Calculated properties

SrPbHf₂Si₆O₁₈ (space group P312); SevenNet-0 (machine-learned potential); G_VRH: 46.56 GPa; Hill-averaged Young's modulus: 120.8 GPa; highest Γ-point phonon frequency of the simulation cell: 1049 cm⁻¹; ΔE_mix vs. P6̄c2 PbHfSi₃O₉ and P6̄c2 SrHfSi₃O₉: -0.195 meV atom⁻¹; Poisson's ratio from the Hill-averaged bulk and shear moduli: 0.297; longitudinal wave velocity of the polycrystalline aggregate: 5.864 km s⁻¹
ordered InAs₀.₄Sb₀.₆ (space group R3m); PET-OMat-S (machine-learned potential); G_VRH: 18.75 GPa; Hill-averaged Young's modulus: 48.63 GPa; c11: 69.03 GPa; c12: 28.25 GPa; c13: 21.36 GPa; c33: 78.63 GPa